Computed values

crystal  symmetry  case  functional  result
monoclinic CrCoP2  P21/m  (010) slab, 7.7-Å-thick slab  LDA  net magnetic moment 0.14 μB per atom
Nb2TeSeS2  Pm  -  rVV10  density 5.617 g/cm³; mean distance to the nearest neighbour 2.597 Å; lattice constant a 6.054 Å; lattice constant b 3.429 Å; lattice constant c 13.18 Å; β of the conventional cell 99.32 °
cubic Ag2Pd6B  Fm-3m  -  PET-OMat-S (machine-learned potential)  formation energy -0.20 eV per atom
monoclinic ZrS3  P21/m  ultrathin sheet, N = 2 layers  HSE06+D3  ionization potential 6.58 eV